Computed values

When the gas-phase ion-pair formation e⁻ + disilazane → SiH3NHSiH2⁺ + H⁻ + e⁻ is calculated with CCSD(T)//ωB97X-D3(BJ) (remark: not checked against measurements), the thermochemical threshold energy at 0 K is 9.74 eV.